Simulation summary

At the HSE06 ΔSCF on r2SCAN geometries level, a Zn atom (neighbours O at 1.97, 1.98, 2.11, 2.12 and 2.20 Å; nearest metal Zn at 2.83 Å) in am-InGaZnO4 (no defects, quench #7) (remark: not checked against measurements; a learned potential made the glass) shows a XPS chemical shift ΔEb of the Zn 2p level relative to its mean in the defect-free film of -0.26 eV. According to RPBE, cubic ZrP (remark: not checked against measurements) has a combined area of the spin-up and spin-down Fermi surfaces of 31.6 Å⁻², a ⟨vF⟩ of 8.10 ×10⁵ m/s and a DOS at EF of 0.486 states/(eV atom). At the transition-state theory on RPBE with r2SCAN+rVV10's prefactor level, a lone Ru adatom on 1.5% biaxially compressed W(110) (remark: not checked against measurements) shows a per-path rate constant for hopping in the lowest-barrier direction at 25 °C of 0.020 s⁻¹, a per-path rate constant for hopping in the lowest-barrier direction at 100 °C of 13 s⁻¹, a per-path rate constant for hopping in the lowest-barrier direction at 250 °C of 21000 s⁻¹ and a per-path rate constant for hopping in the lowest-barrier direction at 400 °C of 1.2e+06 s⁻¹. According to B2GP-PLYP-D3(BJ)//ωB97X-D3(BJ), the gas-phase dissociation HfCp(NH2)2 → HfCp(NH2) + NH2 (remark: not checked against measurements) has a bond dissociation energy (BDE) at 0 K of 4.47 eV. At the RPBE//rev-vdW-DF2 level, atomic H on the mixed Co/Si-terminated CoSi(100) surface (remark: the same calculation in rev-vdW-DF2 missed its lab check) shows a ΔEf (vs. H2(g)) of -0.12 eV. According to RPBE + transition-state theory with a kT/h prefactor, regular Hf-O bond near the a-HfO2/a-InGaZnO4 interface (1.5 Å into the amorphous HfO2 from interface 2, total charge 0, reaction: Hf-O + H2 → Hf-H + H-O) (remark: one path at one site in one model; more than one step, with one saddle converged; not checked against measurements) has a log10(k_forward [s⁻¹]), ZPE included, at 125 °C of 1.6, a log10(k_forward [s⁻¹]), ZPE included, at 400 °C of 6.4, a log10 kr (s⁻¹, ZPE-corrected, T = 125 °C) of 7.4 and a log10 kr (s⁻¹, ZPE-corrected, T = 400 °C) of 9.9. At the PBEsol (partly with r2SCAN force constants) + T-matrix and Boltzmann transport level, the arsenic interstitial in C in Fd-3m, no. 227 (defect charge +1, spin moment 2 μB, phonon-electron scattering not included) (remark: the same calculation in r2SCAN missed its lab check on dopants that give free carriers; leaves out scattering by the defect's spin or reorientation; from a small supercell, whose images affect the defect strongly) shows a threshold defect concentration (10% decrease in lattice thermal conductivity κ_lat, 300 K) of 7.9e+17 per cm³ and a threshold defect concentration (50% decrease in lattice thermal conductivity κ_lat, 300 K) of 1.2e+19 per cm³. According to r2SCAN+rVV10, polar orthorhombic (Pca21) ZrO2 with Mg on 3.12% of the cation sites and compensating vacancies on 1.56% of the O sites (stress-free, one quasi-random Zr31MgO63 cell, uniform polarization reversal with the polar and spacer layers swapping roles) has an anion switching displacement relative to the cations (mean) of 0.546 Å and a path-averaged effective charge of an anion of -1.97 e.